crystal & space group & functional & remark & formation energy [eV per atom] \\
\hline
TaHfWMo & F-43m & mBEEF & - & -0.02 \\
Pt8Cu2ZnHg & I4/mmm & LDA & doubtful: it includes the strain energy of another functional's geometry & -0.11 \\
MnNi$_2$ & Fd$\bar{3}$m & PBEsol & not the ground state & 0.05 \\
BaSr2CaPt & P4/mmm & MACE-MPA-0 (machine-learned potential) & - & -0.41 \\
TiCo3Ga4 & P4/mmm & PBEsol & - & -0.38 \\
Nb$_3$AsN & Pm$\bar{3}$m & HSE06 & doubtful: it includes the strain energy of another functional's geometry & -0.59 \\
Cu$_2$AuIn & P4/mmm & rev-vdW-DF2 & - & -0.04 \\
Li3Au & Fm-3m & PBEsol & - & -0.37 \\
Au$_2$Ga$_2$SeS$_3$ & Cm & SCAN & doubtful: it includes the strain energy of another functional's geometry & -0.44 \\
Li3H2F & Immm & r²SCAN & - & -1.35 \\
Au2SnBi2 & P21/m & optB88-vdW & doubtful: it includes the strain energy of another functional's geometry & 0.00 \\
NbTaB2 & Pmc21 & r²SCAN & - & -0.86 \\